Calculations on the reaction Mo(PhEt)2 → C16H19Mo* + H* (by C-H scission; Mo(PhEt)2 = bis(ethylbenzene)molybdenum) at a full inhibitor layer of acetic acid (bound by AcOH → C2H3O* + O* + ½ H2; 3.9 per nm²), less one molecule per cell, on bare Mo(110) (1.54 nm² cell) with rev-vdW-DF2//r2SCAN+rVV10 (remark: not checked against measurements; the inhibitors move aside, over an unknown barrier) yield a reaction energy (from the separated reactants to the adsorbed products) of -1.53 eV. With rev-vdW-DF2//r2SCAN+rVV10, we obtain for a full inhibitor layer of butylphosphonic acid (bound by BuPO3H2 → PC4H10O3* + ½ H2) on Cu(111) (clean surface) (1.48 nm² slab cell, inhibitor loading 5.4 molecules/nm²) (remark: r2SCAN+rVV10 missed its lab check on layers' densities and losses) a mean reaction energy per molecule of -1.31 eV and a reaction energy of putting back the most weakly held molecule of -1.18 eV.